First-principles data

With LAK, we obtain for a neutral vacant Hg site (next to 1 Se and 3 Te) in Hg3Se2Te2Zn (P1) (relative to the pure elements, supercell of 32 atoms) (remark: doubtful: it includes the strain energy of another functional's geometry) an E_f of 0.72 eV.
With PBEsol, we obtain for a neutral vacant Te site (site 1 of 4) in MgTe3Zn2 (P-4m2) (relative to the pure elements, supercell of 24 atoms) an E_f of 2.85 eV.
Calculations on a neutral vacant In site (site 1 of 6) in As5In6P (P3m1) (relative to the pure elements, supercell of 36 atoms) with PET-MAD-S 1.6 (machine-learned potential) yield an E_f of 3.99 eV.
Calculations on a neutral V-on-Y antisite in YVO4 (I41/amd) (36-atom cell, from the pure elements) with PBE (remark: doubtful: it includes the strain energy of another functional's geometry) yield an E_f of 5.54 eV.
Calculations on a neutral Al vacancy (next to 6 Al, 3 Cu and 2 Pt) in PtCuAl3 (P3m1) (under +2% of biaxial strain in the (0001) plane, 45-atom cell, from the pure elements) with PET-OMat-S (machine-learned potential) yield an E_f of 1.66 eV.
Calculations on a neutral Au self-interstitial in L12 Au3Pt (supercell size: 32 atoms, chemical potential limit: Pt-rich) with PBE (remark: doubtful: it includes the strain energy of another functional's geometry) yield an E_f of 5.55 eV.
With PBE+D3(BJ), we obtain for a neutral N interstitial in Mg3NF3 (Pm-3m) (28-atom cell, from the pure elements) (remark: doubtful: it includes the strain energy of another functional's geometry) an E_f of 4.94 eV.
With MACE-MPA-0+D3(BJ) (machine-learned potential), we obtain for a neutral Zr vacancy (site 1 of 2) in HfZr3O8 (Pmm2) (24-atom cell, from the pure elements) an E_f of 15.80 eV.